Computed values

compound & case & method & remark & result \\
\hline
reaction MoH2Cp2* → MoH2(cyclo[CCHCHCHCH])(Cp)* + H* on Mo(321) precovered with 10.8 NH per nm² & periodic surface cell of 1.67 square nanometres & optB88-vdW//rev-vdW-DF2 & the same calculation in rev-vdW-DF2 missed its lab check on clean surfaces' barriers & energy of the transition state relative to the gas-phase reactant 0.71 eV \\
reaction SiH3N(CH3)2* → SiH2N(CH3)2* + H* on Si-terminated PtSi(011) (axes b < a < c) precovered with 3.8 CH3 per nm² & periodic surface cell of 1.58 square nanometres & rev-vdW-DF2 & this method missed its lab check on clean surfaces' barriers; any barrier to entering the layer is left out & energy of the transition state relative to the gas-phase reactant -0.64 eV \\
loss of one H atom from adsorbed CH$_3$CH$_2$OH to the Ir(111) surface, leaving CH$_3$CHOH* and H*, at a PF$_3$ precoverage of 2.9 per nm² & periodic surface cell of 1.03 square nanometres & optB88-vdW//rev-vdW-DF2 & the same calculation in rev-vdW-DF2 missed its lab check on clean surfaces' barriers; any barrier to entering the layer is left out & energy of the transition state relative to the gas-phase reactant -0.18 eV \\
loss of one H atom from adsorbed SiH(CH$_3$)$_3$ to the Ru(0001) surface, leaving Si(CH$_3$)$_3$* and H*, at a fluorine precoverage of 11.8 atoms per nm² & periodic surface cell of 1.02 square nanometres & RPBE//rev-vdW-DF2 & the barrier may be too high, as the path starts above the reactants' lowest state; any barrier to entering the layer is left out & energy of the transition state relative to the gas-phase reactant 1.95 eV \\
reaction Ti(N(CH3)2)3(Cp)* → Ti(CH3NCH2)(N(CH3)2)2(Cp)* + H* on Si/Ti-terminated C54-TiSi2(131) (axes a < b < c) & - & optB88-vdW//rev-vdW-DF2 & the same calculation in rev-vdW-DF2 missed its lab check; the barrier may be too low, as DFT didn't follow the whole path & energy of the transition state relative to the gas-phase reactant -1.07 eV \\
reaction Rh(acac)(cod)* → Rh(acac)* + cod* on Rh(111) precovered with 5.1 H per nm² & 1.57 nm² cell, acac: acetylacetonate, cod: 1,5-cyclooctadiene & optB88-vdW//rev-vdW-DF2 & the same calculation in rev-vdW-DF2 missed its lab check on clean surfaces' barriers; any barrier to entering the layer is left out; only an estimate, as no saddle converged & energy of the transition state relative to the gas-phase reactant -0.90 eV \\
reaction AlH3(N(CH3)3)* → AlH3* + N(CH3)3* on Al-terminated Al3Ti(110) precovered with 17.9 Ti per nm² & periodic surface cell of 1.4 square nanometres & r2SCAN+rVV10//rev-vdW-DF2 & the same calculation in rev-vdW-DF2 missed its lab check on clean surfaces' barriers; the surface itself rearranges; the program warned about an electronic state; further bonds break past the saddle & energy of the transition state relative to the gas-phase reactant -3.62 eV; energy of the transition state less that on the clean surface, both relative to the gas -2.65 eV \\
surface reaction MoCl$_4$_ad → MoCl$_3$_ad + Cl_ad on Si-terminated Mo$_3$Si(110) in the presence of 14.8 coadsorbed H per nm² & periodic surface cell of 1.35 square nanometres & optB88-vdW//rev-vdW-DF2 & the same calculation in rev-vdW-DF2 missed its lab check on clean surfaces' barriers; the saddle has no imaginary mode on a rigid slab; the layer rearranges into a higher form than its reference, and a lower one may exist & energy of the transition state relative to the gas-phase reactant -2.36 eV; energy of the transition state less that on the clean surface, both relative to the gas 0.68 eV \\